| Crystal | Space group | Functional | Theoretical Eg [eV] |
|---|---|---|---|
| RhAu4 | I4/m | r2SCAN+rVV10 | 0.00 |
| InO19Ta7 | No. 188 | DD-r2SCANH with spin-orbit coupling | 4.18 |